wurtzite GaN alloyed with Mg at 2.08% of the metal sites and O at 2.08% of the non-metal sites, cell and ions relaxed to zero stress, single Ga47MgN47O SQS cell by r2SCAN+rVV10 => ECN(O) 4.0, average length of bonds to O 1.998 Å